First-principles data

| Compound | Space group | Case | Method | Remark | Result |
|---|---|---|---|---|---|
| reaction of SiF$_3$(NHCH$_3$) with H$_3$PO$_4$ in aqueous solution to form CH$_3$(NH$_2$) and SiF$_3$(OP(O)(OH)$_2$) | - | 1 molar in pure water, molecules treated as undissociated, explicit solvent omitted | r2SCAN-D4/SMD//B3LYP-D4 | checked against only a few measurements | free energy of reaction ΔG$_r$ (T = 25 °C) -17.3 kJ mol⁻¹ |
| the gas-phase protolysis TaBr5 + CH3CH(CH3)OH → Ta(CH3CH(CH3)O)Br4 + HBr | - | - | ωB97X-D3(BJ) | - | Ta–Br bond distance (reacting bond, first reactant) 2.46 angstrom; Mayer bond index for the Ta-Br bond that reacts in the first reactant 1.15; Hirshfeld partial charge on the Ta atom of the first reactant 0.48 e; bond distance d(H–O) (reactant 2, reacting bond) 0.96 angstrom; H–O Mayer bond order in the second reactant (reacting bond) 0.98 |
| reaction Ru(cod)(CO)3* → Ru(CO)3* + cod* on Ru(0001) precovered with 7.5 NH per nm² | - | 1.59 nm² cell, cod: 1,5-cyclooctadiene | harmonic transition-state theory on RPBE//rev-vdW-DF2 | it may split as it lands; the layer has a lower arrangement that the search missed; only an estimate, as no saddle converged; may be too fast, as any rise to the separated fragments isn't counted; the reactant is unbound in this method, so this means little | log₁₀ of the forward rate constant k$_f$ (s⁻¹) at 200 °C 4.4; log₁₀ of the forward rate constant k$_f$ (s⁻¹) at 300 °C 6.4; log₁₀ of the forward rate constant k$_f$ (s⁻¹) at 400 °C 7.9 |
| oxidation of a model Si(100) site by ClO⁻ in water (Si-Si bond of SiHF-Si, edge of a Si10 cage with H caps) | - | with 3 extra water molecules treated explicitly, 1 mol L⁻¹ etchant, oxidation via a multistep mechanism | PBE0-D3(BJ)/SMD//B3LYP-D4 | this method missed its lab check | Gibbs free energy of the reactant complex relative to the separated reactants at 25 °C 36.5 kJ mol⁻¹; Gibbs free energy of the first transition state (Si-O bond formation) relative to the separated reactants at 25 °C 44.9 kJ mol⁻¹; ΔG(separated reactants → intermediate adduct) at 25 °C 2.8 kJ mol⁻¹; Gibbs energy of the second transition state relative to the separated reactants (Si-O forms, Si-Si breaks and O-Cl breaks, 25 °C) 20.2 kJ/mol; ΔG of the product complex vs. separated reactants (25 °C) -431.6 kJ mol⁻¹ |
| hexagonal lanthana | - | point defect Fe$_\text{La}$, charge +3, spin 2, about C1 symmetry, nucleus: La with 7 O at 2.32 to 2.79 Å, 3.44 Å from the atom with the most spin | PBEsol on HSE06 geometries | hardly checked against measurements for such a metal; this charge is never the stable one; a lower, rearranged state exists; not a gapped ground state in this method; the isotropic part lacks core polarization | A$_{iso}$(¹³⁹La) 13.1 MHz; axial component T of the ¹³⁹La A-tensor (A∥ = a$_{iso}$ + 2T) 2.71 MHz |
| monoclinic P21/c HfO$_2$ co-doped with Ca (6.25%) and W (6.25%) on the cation sublattice | - | fully relaxed, single Hf$_{28}$Ca$_2$W$_2$O$_{64}$ SQS | r2SCAN | - | average low-frequency dielectric constant at constant strain 19.1; lowest principal clamped static permittivity ε^S 15.5; intermediate principal static κ at fixed strain 20.2; maximum principal value of the clamped static dielectric tensor (constant strain) 21.5 |
| α-quartz silica | P3$_2$21 | S$_\text{O}$-Sn$_\text{Si}$, charge +3, spin 1/2, about C1 symmetry, nucleus: O with 1 S at 1.55 Å and 1 Si at 1.74 Å, 1.55 Å from the atom with the most spin | HSE06 | - | p-projected spin magnetization within the atom's PAW sphere 0.120 electrons |
| diamond-cubic germanium | Fd$\bar{3}$m | point defect Ti$_\text{i}$, at the measured lattice, charge +1, spin 3/2, about Td symmetry, nucleus: Ti with 10 Ge at 2.57 to 2.88 Å, part of the defect and with the most spin | r2SCAN on HSE06 geometries | transition-metal guests' couplings missed their lab check; much of the isotropic part may be the PAW potential's error; the orbital term is left out, and may be large; in a test radical the isotropic part was over 25% off the all-electron value | isotropic hyperfine parameter a for ⁴⁷Ti 0.42 MHz |
| zinc-blende gallium arsenide | F$\bar{4}$3m | point defect Ga$_\text{As}$, total spin moment of 1 μB in the -1 charge state and 0 μB in the -2 charge state | DD-r2SCAN | - | offset ΔQ of the potential energy curve minima for charge states -1 and -2 2.30 amu^½ Å; peak atomic displacement for the -1/-2 charge-state pair 0.10 angstrom |
| regular germanium-germanium bond close to the Ge(001)/nitrided GeO$_2$ interface | - | 1.1 Å into the Ge from interface 2, total charge 0, reaction: among the atoms of Ge-Ge + NH3, a step that breaks Ge-N, Ge-Ge and N-H and forms Ge-H, Ge-H, Ge-O and Ge-N | HISS | one path at one site in one model; an end point may not be fully relaxed; the path dips below its start; not checked against measurements | E$_{IS}$ relative to neutral site + NH$_3$(g) 0.73 eV |
| amorphous oxide of Ga and Zn in the atomic ratio 1:2 | - | O atom (bonded to 1 Ga and 3 Zn at 1.89 to 2.09 Å) (the highest in coupling of 3 such), undefected host, quenched structure no. 5 | r2SCAN with semicore states | such values missed their lab check; a learned potential made the glass | nuclear quadrupole coupling constant C_Q of ¹⁷O 3.15 MHz |
| fluorinated anatase TiO$_2$(101) slab with F densities of 5.2 nm⁻² (terminal) and 5.2 nm⁻² (bridging) | - | O atom (bonded to C, and to Ti of the surface) of intact adsorbed HCOOH, adsorbed at a surface density of 0.86 × 10¹⁴ per cm² | r2SCAN+rVV10 | - | d_O-C 1.23 angstrom; adsorbate–substrate bond distance d(O–Ti) 2.19 angstrom; perpendicular height above the outermost heavy atom of the adsorbate-free substrate -0.3 angstrom |
| a-InGaZnO (In:Ga:Zn = 1:2:1) | - | O atom (bonded to 3 In and 1 Zn; to 3 In without the defect; 3.24 Å from the defect) at an O vacancy (charge 0; the missing O was bonded to 1 In and 2 Ga; nearest metals Ga at 1.6 Å, Ga at 1.6 Å, In at 2.9 Å, Ga at 3.1 Å and Zn at 3.1 Å) | r2SCAN | such values missed their lab check; a learned potential made the glass; the sign means little, as η is near 1 | nuclear quadrupole coupling constant C_Q of ¹⁷O -3.13 MHz; asymmetry η$_Q$ of the quadrupole coupling tensor 0.93 |
| the reaction Al(CH3CH(CH2)CH3)2Cl* → Al(CH3CH(CH2)CH3)2* + Cl* on Al-terminated D023-ZrAl3(110) | - | - | harmonic transition-state theory on optB88-vdW//rev-vdW-DF2 | the same calculation in rev-vdW-DF2 missed its lab check on barriers | log₁₀ of the forward rate constant k$_f$ (s⁻¹) at 200 °C 11.5; log₁₀ of the forward rate constant k$_f$ (s⁻¹) at 300 °C 11.7; log₁₀ of the forward rate constant k$_f$ (s⁻¹) at 400 °C 11.9; log10 of the backward rate constant in site⁻¹ s⁻¹ at 300 °C and unit coverages 10.4; log10 of the reactive sticking coefficient at 300 °C 0.0 |
| amorphous oxide of Ga and Zn in the atomic ratio 5:1 | - | Ga atom (bonded to 4 O; to 5 O without the defect; 2.33 Å from the defect) at an O vacancy (charge +2; the missing O was bonded to 3 Ga; nearest metals Ga at 2.2 Å, Ga at 2.3 Å, Ga at 2.4 Å, Ga at 2.9 Å and Ga at 3.3 Å) | r2SCAN | such values missed their lab check; a learned potential made the glass | C_Q(⁷¹Ga) 12.3 MHz; asymmetry η$_Q$ of the quadrupole coupling tensor 0.41 |
| TaN(001)/a-Al$_2$O$_3$/TaN(001) MIM structure with 4.8 added oxygen atoms per nm² | - | Al atom (bonded to 5 O at 1.93 to 2.13 Å and 1 C at 1.94 Å; bonded to the added C; 4.0 Å into the amorphous Al2O3 from the electrode's outer plane) at C on O's site (2.1 Å into the amorphous Al2O3 from the electrode's outer plane) in a stack | r2SCAN ΔSCF | atoms' shifts narrowly missed their lab check; one small model of the interface; the stack has a lower, rebuilt form; the shift's zero is unsure by a few tenths of an eV; the frozen core made Al's shifts 12% off in test molecules | Al 2p XPS peak shift toward higher binding energy relative to the mean line of defect-free a-Al$_2$O$_3$ at 3–5.5 Å from the metal -0.87 eV |
| W_2 on Si(100)-(2×1) fully terminated by Cl at one Cl per dimer atom | - | minimum-energy geometry found, adsorbate–surface reaction allowed | r2SCAN+rVV10 | it reacts with the surface, and a lower structure may well be missing | shortest W-W distance in the cluster 2.34 angstrom; d$_{min}$(Cl_surf) 2.24 angstrom; Q$_{Bader}$ of the cluster 1.84 e; m$_s$ of the cluster (Hirshfeld, net) 0.0 μB; adhesion energy from a single-point free-cluster reference at the supported geometry (positive if bound) 8.40 eV |
| a-InGaZnO (In:Ga:Zn = 10:1:1) | - | O atom (bonded to 3 In; 3.02 Å from the defect) at an O vacancy (charge +2; the missing O was bonded to 3 In; nearest metals In at 1.8 Å, In at 2.4 Å, In at 2.5 Å, In at 3.2 Å and In at 3.3 Å) | r2SCAN | not checked against measurements; a learned potential made the glass; without the cell's charged background, about 0.2 eV higher per unit of positive charge; with the core hole its sign may differ | initial-state O 1s binding energy relative to the average for oxygen in the defect-free film 0.06 eV; initial-state chemical shift of the O 1s XPS binding energy from the same atom's defect-free value 0.00 eV |
| InP (110) surface, no adsorbates | - | etch step *InCl + Cl2(g) → *InCl-Cl + Cl (on 1 P), where Cl is shared with In (Cl2 splitting its Cl-Cl bond; once the site has reacted with 1 Cl2), 1.47 nm² surface cell | r2SCAN+rVV10 | the saddle covers only a later part of the step | ΔE$_{ZPE}$ for the forward barrier, taken from the beginning of the path -0.01 eV; ΔZPE‡ (separated reactants → TS) 0.02 eV |
| reaction Al(C2H5)2(Cp)* → Al(C2H5)(Cp)* + C2H5* on Al-terminated NiAl(100) | - | - | optB88-vdW//rev-vdW-DF2 | this method puts whole depositions too far uphill; an adsorbate's ring lies on the surface, and has nearly left its metal | ΔE$_{rxn}$ (species adsorbed separately) -0.37 eV |
| polar Pca2_1 Hf$_{0.5}$Zr$_{0.5}$O$_2$(111) slab between the (0001) faces of two ruthenium electrodes shorted together | - | 6 cation planes thick, ordered alloy, hcp Ru strained to fit the film, abrupt single-domain model, polarization counted from cubic fluorite, polarized from bottom to top, with one O vacancy just under cation plane 6 from the bottom (by its place in the cubic fluorite), on a site that is fourfold in the bulk, one per 45 Å², neutral cell | LDA on r2SCAN+rVV10 geometries | not checked against measurements; the vacancy moved to another sort of site, and these values are for that one | E$_f$(vacancy) (vs. O$_2$ at 0 K, uncorrected) 4.24 eV |
| the gas-phase abstraction Rh(EtCp)(cod) + H → Rh(cyclo[C(CHCH3)CHCHCHCH])(cod) + H2 | - | cod: 1,5-cyclooctadiene | r2SCAN-D4//ωB97X-D3(BJ) | the same calculation in ωB97M-V missed its lab check on transition metals' reaction enthalpies | ΔH of reaction at 298 K -84.8 kJ mol⁻¹ |
| amorphous Ga$_2$O$_3$ | - | O atom (bonded to 3 Ga; 3.23 Å from the defect) at an O vacancy with one H 3.0 Å away (charge -1; as H on metal; the missing O was bonded to 3 Ga; the metals nearest to the vacant site are Ga at 1.0 Å, Ga at 1.8 Å, Ga at 2.5 Å, Ga at 3.0 Å and Ga at 3.2 Å) | HSE06 on r2SCAN geometries | such values missed their lab check; a learned potential made the glass; metals trap two of the electrons; includes a lasting rearrangement of the glass; the sign means little, as η is near 1 | nuclear quadrupole coupling constant C_Q of ¹⁷O 4.44 MHz |
| monoclinic zirconium dioxide | - | point defect Ga$_\text{Zr}$, charge 0, spin 1/2, about C1 symmetry, nucleus: Zr with 7 O at 2.05 to 2.29 Å, 2.29 Å from the atom with the most spin | r2SCAN on HSE06 geometries | a lower, rearranged state exists; the isotropic part is numerically unsure by about 3 MHz; the isotropic part lacks core polarization; in a test radical the isotropic part was over 25% off the all-electron value | a$_{iso}$(⁹¹Zr) 8.91 MHz |
| gas-phase dissociative ionization e⁻ + Zr(NMe2)3(OSiH3) → Zr(NMe2)3 + SiH3O⁺ (rearranged) + 2 e⁻ | - | - | PBE0-D3(BJ)//ωB97X-D3(BJ) | not checked against measurements | thermochemical reaction threshold ΔE(0 K) 11.96 eV |
| polar Pca2_1 Hf$_{0.5}$Zr$_{0.5}$O$_2$(001) slab between the (110) faces of two tungsten electrodes shorted together | - | film of 8 cation layers, cation-ordered alloy, lattice-matched bcc W, sharp interfaces and one domain, cubic fluorite as the P = 0 reference, first metal plane of the top electrode made of Ru, P up, toward the top interface | LDA on r2SCAN+rVV10 geometries | the same calculation in HSE06 missed its lab check; an electrode reconstructed | E$_C$ − E$_F$ at the interface that the polarisation points away from 1.30 eV; electron barrier Φ$_e$ at the interface with positive bound polarization charge 2.12 eV; Φ$_p$ (P pointing away from the interface) 2.71 eV; Φ$_p$ (P pointing toward the interface) 1.89 eV |
| MoP | P-6m2 | cleavage on the (11-20) plane, WC-type structure, cut between atomic planes 1.62 Å apart, with Mo and P outermost on both sides | r2SCAN | r2SCAN probably overstates the clean faces' magnetism | traction at a rigid opening displacement of 0.15 Å 20.5 GPa; traction at a rigid opening displacement of 0.3 Å 32.8 GPa; traction at a rigid opening displacement of 0.45 Å 38.8 GPa; traction at a rigid opening displacement of 0.6 Å 40.7 GPa; traction at a rigid opening displacement of 0.8 Å 39.3 GPa; traction at a rigid opening displacement of 1.05 Å 33.1 GPa |
| a-Zn$_2$SiO$_4$ | - | reaction Si-O + HCl → Si-Cl + H-O of one molecule with one Si-O bond, at one 1.61 Å bond of the attacked SiO4 unit, selected for low transition-state energy, the leaving O bound to 1 Si and 2 Zn at 100° and 163° from the bond | r2SCAN+rVV10 | a learned potential made the glass | computed zone-center band gap of the bare supercell before adding the molecule 2.74 eV |
| monoclinic hafnia | P2$_1$/c | Nb$_\text{Hf}$-Zr$_\text{Hf}$, charge -1, spin 1, about C1 symmetry, nucleus: Zr with 7 O at 1.99 to 2.28 Å, part of the defect, 3.92 Å from the atom with the most spin | HSE06 | hardly checked against measurements for such a metal; the isotropic part lacks core polarization | anisotropic component (A∥ − A$_{iso}$)/2 of the ⁹¹Zr hyperfine tensor 0.40 MHz |
| a-Ta$_3$N$_5$ | - | reaction Ta-N + CH3OH → Ta-OCH3 + H-N of one molecule with one Ta-N bond, for a single typical 2.09 Å bond, target Ta 5-fold coordinated by N, leaving N 4-fold by Ta at 97°, 99° and 148° to the bond | r2SCAN on r2SCAN+rVV10 geometries | the same calculation in r2SCAN+rVV10 missed its lab check on reaction energies; a learned potential made the glass; other bonds change too; the search is unsure in glasses with a metal; the molecule splits at another bond first; the attacked bond doesn't fully break | Δ$_r$E relative to the infinitely separated molecule and glass, negative if exoergic 3.10 eV |
| clean (110) facet of RuAl | - | ordered monolayer of the alkyne C14H26 (R-C≡CH → RCC* + ½ H2, R = dodecyl), 5.32 molecules/nm², 2 per cell | BEEF-vdW on rev-vdW-DF2 geometries | not checked against measurements; r2SCAN+rVV10's magnetism here may be an artefact | per-molecule reaction energy ΔE$_r$ (from the uncoated surface and gaseous reactant, ΔE$_r$ < 0 favorable) -2.13 eV; work function of the surface without the monolayer 4.91 eV |
| HfSiO$_4$ (hafnium silicate) | I4$_1$/amd | La$_\text{Hf}$-Si$_\text{Hf}$, defect charge -2, C1 point symmetry | HSE06 at r2SCAN's lattice | - | interatomic distance d_Si–O from the defect Si, averaged over 3 adjacent O atoms 1.734 angstrom |